Calculated properties

Within DFT (r2SCAN), Cu1 Ru1 Zr4 (Cmmm, #65) is found to have a lowest optical phonon at the zone centre (negative if imaginary) of 99.29 cm⁻¹.

Within DFT (PBEsol), Cu2InGaSe4 (I-4) (+1% uniaxial strain along [110]) is found to have a lowest optical phonon at the zone centre (negative if imaginary) of 58.76 cm⁻¹.

Mo1 O4 Sn1 (P213, #198) was studied in DFT (r2SCAN), where its lowest optical phonon at the zone centre (negative if imaginary) equals 52.46 cm⁻¹.

Within DFT (PBEsol), ordered Zn0.75Cd0.25S0.25Se0.5Te0.25 (P1, #1) (-0.8% uniaxial strain along [001]) is found to have a lowest optical phonon at the zone centre (negative if imaginary) of 56.19 cm⁻¹.

MgSnCl6 (R-3) was studied in DFT (PBEsol), where its lowest optical phonon at the zone centre (negative if imaginary) equals 84.83 cm⁻¹, its mean electronic relative permittivity equals 3.835 and its long-wavelength refractive index (mean over directions) equals 1.958.

BeNaAgSiSe4 (I-4) was studied in DFT (PBEsol), where its lowest optical phonon at the zone centre (negative if imaginary) equals 36.79 cm⁻¹, its mean electronic relative permittivity equals 6.948, its long-wavelength refractive index (mean over directions) equals 2.636 and its birefringence (extraordinary less ordinary index) equals -0.149.

Within DFT (PBEsol), H4 I3 N1 Sn1 (R3, #146) (on the lattice of H4SnNBr3) is found to have a lowest optical phonon at the zone centre (negative if imaginary) of 30.65 cm⁻¹.

Within PET-MAD-S 1.6 (machine-learned potential), Cs2RbPF6 (Fm-3m) (on the lattice of Cs2RbAsF6) is found to have a lowest optical phonon at the zone centre (negative if imaginary) of -174.0 cm⁻¹.

Ca2ScTaO6 (I4/m) was studied in BEEF-vdW, where its lowest optical phonon at the zone centre (negative if imaginary) equals -146.3 cm⁻¹.

ordered LiCl0.5Br0.5 (P-4m2, #115) (at 2 GPa) was studied in DFT (r2SCAN), where its lowest optical phonon at the zone centre (negative if imaginary) equals 86.19 cm⁻¹, its mean electronic relative permittivity equals 2.618, its long-wavelength refractive index (mean over directions) equals 1.618 and its birefringence (extraordinary less ordinary index) equals -0.001.

Within DFT-LDA, Pd1 Rh2 (I4/mmm, #139) is found to have a lowest optical phonon at the zone centre (negative if imaginary) of 143.0 cm⁻¹.

Within HSEsol, Fe1 Ti4 (I4/m, #87) is found to have a lowest optical phonon at the zone centre (negative if imaginary) of 12.51 cm⁻¹.

Within DFT (PBEsol), orthorhombic zinc germanium dinitride (Pna21, #33) (-1% uniaxial strain along [100]) is found to have a lowest optical phonon at the zone centre (negative if imaginary) of 126.7 cm⁻¹, a mean electronic relative permittivity of 6.042 and a long-wavelength refractive index (mean over directions) of 2.458. In experiments on ZnGeN2 (Pna21), the refractive index is 2.34 (film, at 632.8 nm, in the basal plane, TM guided mode, assumed to be n_y).

Ag4 Mg1 Sn1 (F-43m, #216) (on the lattice of MgCu4Sn) was studied in DFT (r2SCAN), where its lowest optical phonon at the zone centre (negative if imaginary) equals -105.5 cm⁻¹.

Mg2Cu3S4Te (R3m) (+1.5% uniaxial strain along [0001]) was studied in PET-OMat-S (machine-learned potential), where its lowest optical phonon at the zone centre (negative if imaginary) equals 22.55 cm⁻¹.

CaGa2Se4 (calcium selenogallate) (P-42m, #111) was studied in HISS, where its lowest optical phonon at the zone centre (negative if imaginary) equals 68.38 cm⁻¹.

Within DFT (r2SCAN), NaCl-type baria (+1% biaxial strain in the (001) plane) (remark: doubtful: two programs disagree under PBEsol) is found to have a lowest optical phonon at the zone centre (negative if imaginary) of 78.26 cm⁻¹.

Within DFT (PBEsol), SrCaCdAsSb (Cmc21) (-2% uniaxial strain along [100]) is found to have a lowest optical phonon at the zone centre (negative if imaginary) of 49.85 cm⁻¹.

Eu4SeTe3 (R-3m) was studied in DFT (PBEsol), where its lowest optical phonon at the zone centre (negative if imaginary) equals 51.82 cm⁻¹.

Ca1 Fe2 Si2 (I4/mmm, #139) (-1% uniaxial strain along [100]) was studied in PET-OMat-S (machine-learned potential), where its lowest optical phonon at the zone centre (negative if imaginary) equals 188.2 cm⁻¹.

TlSbF4 (C2) (-1% biaxial strain in the (001) plane) was studied in DFT (PBEsol) (remark: doubtful: it relaxed to a cell whose proportions differ from the given one's by over 8%), where its lowest optical phonon at the zone centre (negative if imaginary) equals 41.53 cm⁻¹.

Within DFT-LDA, ordered Cs0.5K0.5InPb (P4mm, #99) is found to have a lowest optical phonon at the zone centre (negative if imaginary) of 28.93 cm⁻¹.

Within DFT (r2SCAN), NbNiAg (P63/mmc) is found to have a lowest optical phonon at the zone centre (negative if imaginary) of 35.24 cm⁻¹.

Ba1 Cd2 Pt1 Si1 (I4mm, #107) was studied in PET-OMAD-S (machine-learned potential), where its lowest optical phonon at the zone centre (negative if imaginary) equals 76.33 cm⁻¹.

Al1 H1 K1 Sb1 (R3m, #160) (+2% biaxial strain in the (0001) plane, other dimensions held) was studied in DFT (PBEsol), where its lowest optical phonon at the zone centre (negative if imaginary) equals 78.27 cm⁻¹, its mean electronic relative permittivity equals 7.202, its long-wavelength refractive index (mean over directions) equals 2.684 and its birefringence (extraordinary less ordinary index) equals -0.767.

ordered Cd0.2Zn0.8Te0.8S0.2 (I-4, #82) was studied in DFT-LDA, where its lowest optical phonon at the zone centre (negative if imaginary) equals 58.80 cm⁻¹.

Within DFT (r2SCAN), ordered In0.25Ga0.25Al0.5Sb0.75As0.25 (Cm, #8) is found to have a lowest optical phonon at the zone centre (negative if imaginary) of 62.47 cm⁻¹.

Within optB88-vdW, Ge2S2SeTe (P3m1) is found to have a lowest optical phonon at the zone centre (negative if imaginary) of 26.24 cm⁻¹.

Cd4Mg2Se3STe2 (C2) was studied in hybrid DFT (HSE06), where its lowest optical phonon at the zone centre (negative if imaginary) equals 42.22 cm⁻¹.

Mg2Zr3O8 (C2/m) was studied in DFT (PBEsol), where its lowest optical phonon at the zone centre (negative if imaginary) equals 94.98 cm⁻¹, its mean electronic relative permittivity equals 4.077 and its long-wavelength refractive index (mean over directions) equals 2.019.

Ba2 O1 S1 (R-3m, #166) was studied in DFT (PBEsol), where its lowest optical phonon at the zone centre (negative if imaginary) equals 64.68 cm⁻¹.

Within r²SCAN+D3(BJ), Ge3 Pt1 S4 Se2 Te2 (P1, #1) is found to have a lowest optical phonon at the zone centre (negative if imaginary) of 75.65 cm⁻¹.